Calculated properties

- Y5Pb4 (Cmmm, No. 65): a learned potential, on a structure that the potential relaxed and DFT didn't equilibrium volume V_0 from ML force field relaxation only (no DFT relaxation) 30.16 A^3/atom, E_f (MLIP energy and geometry, not DFT-relaxed) -0.551 eV atom⁻¹, energy relative to competing phases from a machine-learning potential, on a geometry optimized with the potential but not with DFT 187 meV per atom; vs observed: Y5Pb4 (Pnma): formation enthalpy -542.3 kJ/mol (direct isoperibol calorimetry)
- MgBe2Nb2S6 (Pm): a learned potential, on a structure that the potential relaxed and DFT didn't equilibrium volume V_0 from ML force field relaxation only (no DFT relaxation) 16.49 A^3/atom, E_f (MLIP energy and geometry, not DFT-relaxed) -1.362 eV atom⁻¹, energy relative to competing phases from a machine-learning potential, on a geometry optimized with the potential but not with DFT 41 meV per atom
- KCuFe2S4 (Cm, No. 8): a learned potential, on a structure that the potential relaxed and DFT didn't equilibrium volume V_0 from ML force field relaxation only (no DFT relaxation) 24.84 A^3/atom, E_f (MLIP energy and geometry, not DFT-relaxed) -0.617 eV atom⁻¹, energy relative to competing phases from a machine-learning potential, on a geometry optimized with the potential but not with DFT 114 meV per atom
- Y3BeSiPS6 (P63, No. 173): a learned potential, on a structure that the potential relaxed and DFT didn't equilibrium volume V_0 from ML force field relaxation only (no DFT relaxation) 20.11 A^3/atom, E_f (MLIP energy and geometry, not DFT-relaxed) -1.741 eV atom⁻¹, energy relative to competing phases from a machine-learning potential, on a geometry optimized with the potential but not with DFT 76 meV per atom
- Ba3CoFe2O9 (R3m): a learned potential, on a structure that the potential relaxed and DFT didn't equilibrium volume V_0 from ML force field relaxation only (no DFT relaxation) 12.77 A^3/atom, E_f (MLIP energy and geometry, not DFT-relaxed) -2.182 eV atom⁻¹, energy relative to competing phases from a machine-learning potential, on a geometry optimized with the potential but not with DFT 11 meV per atom
- MnFeO4H2 (Fdd2, No. 43): a learned potential, on a structure that the potential relaxed and DFT didn't equilibrium volume V_0 from ML force field relaxation only (no DFT relaxation) 8.17 A^3/atom, E_f (MLIP energy and geometry, not DFT-relaxed) -1.596 eV atom⁻¹, energy relative to competing phases from a machine-learning potential, on a geometry optimized with the potential but not with DFT 23 meV per atom
- LiNbN2 (P63/mmc, No. 194): a learned potential, on a structure that the potential relaxed and DFT didn't equilibrium volume V_0 from ML force field relaxation only (no DFT relaxation) 10.20 A^3/atom, E_f (MLIP energy and geometry, not DFT-relaxed) -0.690 eV atom⁻¹, energy relative to competing phases from a machine-learning potential, on a geometry optimized with the potential but not with DFT 312 meV per atom
- CsLa2F7 (I4/mmm, No. 139): a learned potential, on a structure that the potential relaxed and DFT didn't equilibrium volume V_0 from ML force field relaxation only (no DFT relaxation) 16.74 A^3/atom, E_f (MLIP energy and geometry, not DFT-relaxed) -4.047 eV atom⁻¹, energy relative to competing phases from a machine-learning potential, on a geometry optimized with the potential but not with DFT 141 meV per atom